Simulation summary

formula; space group; system; theory; density of states within about 0.4 eV of the Fermi energy [states/eV per atom]; spin polarization P close to the Fermi level [%]; total magnetization of the cell [Bohr magnetons]; maximum site-projected spin moment [Bohr magnetons]
FePt2Sn4; P-1, no. 2; Ru incorporated on the Fe sublattice (RuFe), sublattice concentration 1/4; HISS; 0.214; -0.50; 2.873; 3.272